First-principles data

a mean-field microkinetic model on r2SCAN+rVV10//rev-vdW-DF2 (worse than guessing on published processes) run on thermal Rh ALD on Rh(111) using a CpRh(CO)2/CH3CH2I/H2 pulse sequence, doses: 10 Pa for 2 s then 100 Pa for 10 s then 100 Pa for 10 s, with 5 s purges (remark: this model missed its lab check; the model has no sink for the precursor's carbon, so any that stays limits growth; the slab's lower magnetic state isn't used; self-limited growth) finished: net per-cycle Rh growth at 300 °C = 9.9 atoms/nm², net per-cycle Rh growth at 400 °C = 6.3 atoms/nm²